Computed values

- tetragonal MgF$_2$(101) covered by rhombohedral LaAlO$_3$(0001): r²SCAN+rVV10 work of separation 1.32 J/m², shortest distance across 1.90 Å, interface dipole -0.63 eV
- Cmcm ScGe2(010) on C2/c VS4(11-1): r²SCAN+rVV10 with HSE06 band edges (remark: this method failed a lab check: a barrier's change between two metals on one substrate) electron barrier 0.80 eV, hole barrier 0.76 eV
- 4H SiC(0001)A covered by hexagonal TaB$_2$(0001): r²SCAN+rVV10 shortest distance across 2.29 Å, interface dipole 1.24 eV
- film of LaPt$_5$ on InAlAs$_2$(001): r²SCAN with HSE06 band edges (remark: this method failed its lab check) electron barrier 0.49 eV, hole barrier 0.87 eV
- P63mc AlN(11-20) on Fm-3m Pt(111): r²SCAN+rVV10 (remark: an idealized interface; this method failed its lab check) inverse interface capacitance with relaxed ions -0.3 m²/F, added equivalent oxide thickness with relaxed ions -0.1 Å
- La0.5Bi0.5LuO3/BiYO3 on La0.5Bi0.5LuO3(001): a dielectric-dependent hybrid + spin-orbit coupling hole barrier from the first layer into the second -0.210 eV, calculated first layer's gap 3.986 eV, calculated second layer's gap 3.620 eV
- Pnma LaYO3(100) on F-43m TiPtGe(110): r²SCAN+rVV10 work of separation 2.49 J/m², shortest distance across 1.84 Å, interface dipole -1.37 eV
- cubic ZrO$_2$(111) contacted by orthorhombic NiSi(111): r²SCAN+rVV10 with HSE06 band edges (remark: this method failed a lab check: a barrier's change between two metals on one substrate) electron barrier 1.01 eV, hole barrier 3.98 eV
- orthorhombic Sr$_3$Sn$_2$O$_7$(100) covered by tetragonal BaSrTi$_2$O$_6$(110) [perovskite (100)]: r²SCAN+rVV10 work of separation 2.95 J/m², shortest distance across 1.92 Å, interface dipole 2.24 eV
- Ag(111) in contact with Nb$_2$O$_5$(100): r²SCAN+rVV10 (remark: this method failed a lab check: a work of adhesion's change between two substrates) work of separation 0.66 J/m², work of adhesion (at most twice the metal's surface energy) 0.66 J/m², contact angle 118 degrees
- junction between InGaN (In content 6.25%) and AlGaN (Al content 18.75%), (0001) orientation, at the in-plane lattice constant of GaN: HSE06 + spin-orbit coupling (remark: this method failed a lab check: barrier for holes) hole barrier from the first layer into the second 0.225 eV
- layered hexagonal MgMoN$_2$(10-12)/rhombohedral BaTiO$_3$(11-20) heterojunction: r²SCAN+rVV10 with HSE06 band edges valence offset (film less substrate) 3.35 eV, conduction offset (film less substrate) 0.96 eV
- α-B$_6$O(0001) covered by oP$_{10}$-CrB$_4$(001): r²SCAN+rVV10 (remark: this method failed a lab check: work of separation) work of separation 4.73 J/m²
- body-centered cubic Mo(110) covered by cubic Y$_2$O$_3$(110): r²SCAN+rVV10 (remark: this method missed its lab check) electronic permittivity of the film along the normal 3.78
- hexagonal Ti(10-11) covered by tetragonal MnGa(001): r²SCAN+rVV10 shortest distance across 2.71 Å
- α-SrBr$_2$(100) covered by orthorhombic SrH$_2$(100): r²SCAN+rVV10 work of separation 0.74 J/m², shortest distance across 2.34 Å, interface dipole 0.65 eV